DFT results

Na4SnSe4 (No. 114), (001) facet, thickness t = 14.5 Å
functional: DFT-PBEsol
ionization energy: 5.63 eV

cubic CaF2, (311) facet, thickness t = 6.5 Å
functional: DFT (LDA)
ionization energy: 8.42 eV
expt.: CaF2 (Fm-3m): ionisation energy = 11.96 eV (printed as work function, Fermi energy plus half the gap)

V2Ti2O7 (No. 2), (010) facet, thickness t = 5.0 Å
functional: r²SCAN+rVV10
ionization energy: 4.97 eV

KBrF6 (No. 166), (11-20) facet, thickness t = 7.7 Å
functional: r²SCAN+rVV10
ionization energy: 8.55 eV

Cs2Pt2NiSe4 (No. 69), (110) facet, thickness t = 5.7 Å
functional: HSE12s
ionization energy: 3.91 eV

GeSi5 (No. 11), (010) facet, 7.7 Å thick hydrogen-passivated film
functional: DFT (LDA)
ionization energy: 4.79 eV

Ca2BiF (No. 14), (100) facet, thickness t = 8.8 Å
functional: BEEF-vdW
ionization energy: 3.31 eV

SrYAuSe3, film with its surfaces parallel to the (010) planes, ca. 8 Å thick, in the ordered crystal's own setting
functional: rev-vdW-DF2
ionization energy: 5.69 eV

Ba2PtAs2 (No. 12), (010) facet, thickness t = 4.3 Å
functional: DFT-PBEsol
ionization energy: 2.69 eV

HfZrPtSe6 (No. 8), ultrathin sheet, 1-layer slab
functional: DFT-HSE06
ionization energy: 5.83 eV

Si2Te2I (No. 2), ultrathin sheet, 2-layer
functional: DFT (LDA)
ionization energy: 5.08 eV

ZrPtZnIn, film with its surfaces parallel to the (110) planes, t ≈ 9 Å, outermost In atoms replaced with Al
functional: DFT-PBEsol
ionization energy: 4.42 eV

Cu2O3 (No. 43), (110) facet, thickness t = 14.9 Å
functional: mBEEF
ionization energy: 7.47 eV

KNa2P (No. 225), (110) facet, thickness t = 7.6 Å
functional: DFT (LDA)
ionization energy: 2.75 eV

Ca2MgO3 (No. 164), (11-20) facet, thickness t = 9.7 Å
functional: sX-LDA
ionization energy: 4.92 eV

Cs2CuAuCl2Br4 (No. 139), (100) facet, thickness t = 14.9 Å
functional: DFT-HSE06
ionization energy: 6.51 eV

InGeO3 (P-31m), (10-10) surface, 13.9 Å film
functional: DFT-PBEsol
ionization energy: 5.67 eV

Ga2BN3 (No. 44), (100) facet, thickness t = 4.4 Å
functional: DFT-r2SCAN
ionization energy: 5.54 eV

BaCaAsF, (101) film, about 8 Å thick (on the ordered crystal's own axes)
functional: PBEsol+D3
ionization energy: 3.00 eV

MnGa2O4 (No. 12), (110) facet, thickness t = 14.3 Å
functional: DFT-PBEsol
remark: not the ground state
ionization energy: 4.21 eV

AcFBrI (R3m), sheet, 1 layer
functional: TASK
remark: doubtful
ionization energy: 7.11 eV

RbMgMnCl6 (No. 5), (100) facet, thickness t = 13.0 Å
functional: r²SCAN+rVV10
ionization energy: 7.18 eV

PdTl2Br2Cl4 (I4/mmm), (100) surface, 13.9 Å film
functional: DFT-r2SCAN
ionization energy: 7.23 eV

ScAg2InO4 (No. 164), (11-20) facet, thickness t = 8.1 Å
functional: TM
ionization energy: 4.90 eV